Simulation summary

Mo(C$_6$H$_6$)$_2$(ads) → Mo(C$_6$H$_6$)(ads) + C$_6$H$_6$(ads) on H-covered Mo(110), initial H coverage 11.4 atoms nm⁻², A = 1.75 nm²; harmonic transition-state theory on RPBE//rev-vdW-DF2 (remark: DFT didn't follow the whole path; may be too fast, as any rise to the separated fragments isn't counted; the reactant is unbound in this method, so this means little); decadic logarithm of the forward rate coefficient in s⁻¹ at 200 °C: -0.7; decadic logarithm of the forward rate coefficient in s⁻¹ at 300 °C: 1.5; decadic logarithm of the forward rate coefficient in s⁻¹ at 400 °C: 3.1
CH$_2$OH* → HCHO* + H* on the Si-terminated tetragonal WSi$_2$(112) surface; harmonic transition-state theory on RPBE//rev-vdW-DF2; decadic logarithm of the forward rate coefficient in s⁻¹ at 200 °C: 2.7; decadic logarithm of the forward rate coefficient in s⁻¹ at 300 °C: 4.3; decadic logarithm of the forward rate coefficient in s⁻¹ at 400 °C: 5.4; log10 of the reverse rate constant in s⁻¹ at 300 °C, per site at unit coverages: 0.1
the reaction Ir(PF3)2* → Ir(PF3)* + PF3* on Ir(111); harmonic transition-state theory on rev-vdW-DF2 (remark: this method missed its lab check on barriers; the saddle has no imaginary mode on a rigid slab); decadic logarithm of the forward rate coefficient in s⁻¹ at 200 °C: 7.5; decadic logarithm of the forward rate coefficient in s⁻¹ at 300 °C: 8.3; decadic logarithm of the forward rate coefficient in s⁻¹ at 400 °C: 8.9; log10 of the reverse rate constant in s⁻¹ at 300 °C, per site at unit coverages: 8.5
the reaction TiI4* + AlI3* → AlI4* + TiI3* on Al-terminated Al3Ti(110); harmonic transition-state theory on rev-vdW-DF2 (remark: this method missed its lab check on barriers; the program warned about an electronic state; close to its periodic image, so may depend on the cell's size; only an estimate, as no saddle converged; further bonds break past the saddle); base-10 logarithm of the per-site forward rate constant in s⁻¹ at 200 °C and unit coverages: -3.3; base-10 logarithm of the per-site forward rate constant in s⁻¹ at 300 °C and unit coverages: -0.4; base-10 logarithm of the per-site forward rate constant in s⁻¹ at 400 °C and unit coverages: 1.7
splitting of adsorbed cyclo[CH(SiI$_2$)CHCHCHCH] into surface-bound cyclopentadienyl and SiI$_2$ on the silicon-terminated (210) face of TiSi (lattice constants b < c < a); harmonic transition-state theory on rev-vdW-DF2 (remark: this method missed its lab check on barriers; close to its periodic image, so may depend on the cell's size; the saddle is mainly another motion than the bond's breaking; further bonds break past the saddle); decadic logarithm of the forward rate coefficient in s⁻¹ at 200 °C: 10.6; decadic logarithm of the forward rate coefficient in s⁻¹ at 300 °C: 11.0; decadic logarithm of the forward rate coefficient in s⁻¹ at 400 °C: 11.3
AlH$_3$* + NiCl$_2$* → AlH$_3$Cl* + NiCl* on NiAl(110) (Al/Ni termination); harmonic transition-state theory on optB88-vdW//rev-vdW-DF2 (remark: the same calculation in rev-vdW-DF2 missed its lab check on barriers; the saddle has no imaginary mode on a rigid slab; close to its periodic image, so may depend on the cell's size; the saddle is only one stage's, and another may be higher; DFT didn't follow the whole path); base-10 logarithm of the per-site forward rate constant in s⁻¹ at 200 °C and unit coverages: 10.9; base-10 logarithm of the per-site forward rate constant in s⁻¹ at 300 °C and unit coverages: 11.3; base-10 logarithm of the per-site forward rate constant in s⁻¹ at 400 °C and unit coverages: 11.6; log10 of the reverse rate constant in s⁻¹ at 300 °C, per site at unit coverages: 7.8
*CH$_2$CHCHCH$_2$ → *CH$_2$CHCHCH + *H over Ru(10$\bar{1}$5); harmonic transition-state theory on rev-vdW-DF2 (remark: this method missed its lab check on barriers); decadic logarithm of the forward rate coefficient in s⁻¹ at 200 °C: 4.3; decadic logarithm of the forward rate coefficient in s⁻¹ at 300 °C: 5.8; decadic logarithm of the forward rate coefficient in s⁻¹ at 400 °C: 6.8; log10 of the reverse rate constant in s⁻¹ at 300 °C, per site at unit coverages: 6.5; base-10 logarithm of the reactive sticking coefficient at 300 °C: 0.0
the reaction cyclo[C(CH2CH3)(SiH3)CHCHCHCH]* → (EtCp)* + SiH3* on Ni/Si-terminated NiSi(111); harmonic transition-state theory on optB88-vdW//rev-vdW-DF2 (remark: the same calculation in rev-vdW-DF2 missed its lab check on barriers; a much lower path may exist; only an estimate, as no saddle converged); decadic logarithm of the forward rate coefficient in s⁻¹ at 200 °C: -0.4; decadic logarithm of the forward rate coefficient in s⁻¹ at 300 °C: 2.4; decadic logarithm of the forward rate coefficient in s⁻¹ at 400 °C: 4.4; log10 of the reverse rate constant in s⁻¹ at 300 °C, per site at unit coverages: -9.3; base-10 logarithm of the reactive sticking coefficient at 300 °C: -2.4
*OOH → *O$_2$ + *H over W(110); harmonic transition-state theory on rev-vdW-DF2 (remark: this method missed its lab check on barriers; only an estimate, as no saddle converged); decadic logarithm of the forward rate coefficient in s⁻¹ at 200 °C: 11.3; decadic logarithm of the forward rate coefficient in s⁻¹ at 300 °C: 11.5; decadic logarithm of the forward rate coefficient in s⁻¹ at 400 °C: 11.8
Langmuir–Hinshelwood step acac(a) + CH$_3$OH(a) → Hacac(a) + CH$_3$O(a) over Rh(111), Hacac: acetylacetone (enol), acac: acetylacetonate; harmonic transition-state theory on RPBE//rev-vdW-DF2 (remark: a lower minimum lies just before the saddle); base-10 logarithm of the per-site forward rate constant in s⁻¹ at 200 °C and unit coverages: 6.9; base-10 logarithm of the per-site forward rate constant in s⁻¹ at 300 °C and unit coverages: 7.6; base-10 logarithm of the per-site forward rate constant in s⁻¹ at 400 °C and unit coverages: 8.1
Rh(CH$_2$CHCH$_2$)(CO)$_2$ dissociation into Rh(CO)$_2$ and CH$_2$CHCH$_2$ on the Si-terminated (011) surface of MnP-type RhSi (lattice axes b < a < c); harmonic transition-state theory on rev-vdW-DF2 (remark: this method missed its lab check on barriers); decadic logarithm of the forward rate coefficient in s⁻¹ at 200 °C: 12.2; decadic logarithm of the forward rate coefficient in s⁻¹ at 300 °C: 12.5; decadic logarithm of the forward rate coefficient in s⁻¹ at 400 °C: 12.7; log10 of the reverse rate constant in s⁻¹ at 300 °C, per site at unit coverages: 6.7; base-10 logarithm of the reactive sticking coefficient at 300 °C: 0.0
AlH(CH$_3$)$_2$Cl* + Rh(CO)$_2$* → Rh(CH$_3$)(CO)$_2$* + AlH(CH$_3$)Cl* on RhAl(110) (Al/Rh termination); harmonic transition-state theory on rev-vdW-DF2 (remark: this method missed its lab check on barriers; a bond is so stretched that an adsorbate may be little more than its pieces; the barrier may be far too high, as the path may not begin at the reactant's lowest pose); base-10 logarithm of the per-site forward rate constant in s⁻¹ at 200 °C and unit coverages: -0.7; base-10 logarithm of the per-site forward rate constant in s⁻¹ at 300 °C and unit coverages: 1.6; base-10 logarithm of the per-site forward rate constant in s⁻¹ at 400 °C and unit coverages: 3.2
splitting of adsorbed HCHO into adsorbed HCO and one hydrogen adatom on the silicon-terminated (10$\bar{1}$1) plane of hexagonal MoSi$_2$; harmonic transition-state theory on optB88-vdW//rev-vdW-DF2 (remark: the same calculation in rev-vdW-DF2 missed its lab check on barriers); decadic logarithm of the forward rate coefficient in s⁻¹ at 200 °C: 3.5; decadic logarithm of the forward rate coefficient in s⁻¹ at 300 °C: 5.1; decadic logarithm of the forward rate coefficient in s⁻¹ at 400 °C: 6.3; log10 of the reverse rate constant in s⁻¹ at 300 °C, per site at unit coverages: 5.0; base-10 logarithm of the reactive sticking coefficient at 300 °C: 0.0
MoO$_2$(NH$_2$)(ad) → MoO(NH$_2$)(ad) + O(ad) on β-Mo$_2$N(001) (Mo/N-terminated); harmonic transition-state theory on RPBE//rev-vdW-DF2; decadic logarithm of the forward rate coefficient in s⁻¹ at 200 °C: 2.2; decadic logarithm of the forward rate coefficient in s⁻¹ at 300 °C: 4.1; decadic logarithm of the forward rate coefficient in s⁻¹ at 400 °C: 5.5; log10 of the reverse rate constant in s⁻¹ at 300 °C, per site at unit coverages: 8.0
CH$_3$NH* dissociation into CH$_3$* and NH* on the Co/Si-terminated CoSi$_2$(110) surface; harmonic transition-state theory on r2SCAN+rVV10//rev-vdW-DF2 (remark: the same calculation in rev-vdW-DF2 missed its lab check on barriers); decadic logarithm of the forward rate coefficient in s⁻¹ at 200 °C: -9.4; decadic logarithm of the forward rate coefficient in s⁻¹ at 300 °C: -5.4; decadic logarithm of the forward rate coefficient in s⁻¹ at 400 °C: -2.6; log10 of the reverse rate constant in s⁻¹ at 300 °C, per site at unit coverages: -9.5
the reaction Ti(N(CH3)2)(NH3)* → Ti(HN(CH3)2)(NH2)* on N/Ti-terminated TiN(100); harmonic transition-state theory on r2SCAN+rVV10//rev-vdW-DF2 (remark: the same calculation in rev-vdW-DF2 missed its lab check on barriers); decadic logarithm of the forward rate coefficient in s⁻¹ at 200 °C: 2.3; decadic logarithm of the forward rate coefficient in s⁻¹ at 300 °C: 4.3; decadic logarithm of the forward rate coefficient in s⁻¹ at 400 °C: 5.6; log10 of the reverse rate constant in s⁻¹ at 300 °C: 3.7